First-principles data

the SrNi2Pt3(20-21) surface (space group P6/mmm) was studied in r²SCAN, where its electron work function equals 3.9 eV.
the 4H hexagonal perovskite BaRhO3(11-20) surface was studied in r²SCAN, where its electron work function equals 4.7 eV.
Within r²SCAN, the (011) surface of Tb2Ni2Zn (space group Immm) (no spin) is found to have an electron work function of 2.9 eV.
the A15 Nb3Si(111) surface (space group Pm-3n) was studied in r²SCAN, where its electron work function equals 3.8 eV.
Within r²SCAN, the (10-10) surface of NaAg5 (space group P6/mmm) is found to have an electron work function of 3.2 eV.
Within r²SCAN, the UTi3Tc4(101) surface (space group Pmmm) is found to have an electron work function of 3.6 eV.
Within r²SCAN, the (110) surface of PtAg3 (space group Pm-3m) is found to have an electron work function of 4.6 eV.
Within r²SCAN, the RuPdAl2(102) surface (space group P4/mmm) is found to have an electron work function of 4.8 eV.
Within r²SCAN, the Sc6In2O(111) surface (space group Fm-3m) is found to have an electron work function of 3.8 eV.
Within r²SCAN, the (120) surface of Zr6ON2 (space group Pnnm) is found to have an electron work function of 3.8 eV.
the TaNiB2(210) surface (space group Pnma) (spin polarisation off) was studied in r2SCAN+rVV10, where its electron work function equals 4.8 eV.
Within RPBE, the (11-1) surface of RhBiSb (space group P21/c) is found to have an electron work function of 4.0 eV.
Within r2SCAN+rVV10, the CaPdBi(201) surface (space group Pnma) is found to have an electron work function of 3.5 eV.
the Pd16B3(100) surface (space group C2/c) was studied in RPBE, where its electron work function equals 4.6 eV.
The (01-12) surface of Pd4Zn (space group R-3m) was studied in r2SCAN+rVV10, where its electron work function equals 5.0 eV.
the hexagonal close-packed Zr(0001) surface was studied in r2SCAN+rVV10, where its electron work function equals 4.3 eV. Experiment gives Zr (P63/mmc) a work function of 4.05 eV (thermionic).